Q: What does HSE06 ΔSCF on r2SCAN+rVV10 geometries give for a C atom (in a molecule with no bond to the surface; bonded to O and 2 C; one of 4 alike) of intact adsorbed Ni(acac)2 on α-cristobalite SiO₂(101) with 4.9 Q³ silanols/nm² (coverage 0.61 per nm²) (remark: its lab check passed, but had no case like this; less sure, as electrons probably drifted into a level that the hole pulls down)?
A: The C 1s BE (vs. E_vac of the adsorbate-free surface, one-point calibration to experiment) is 292.89 eV.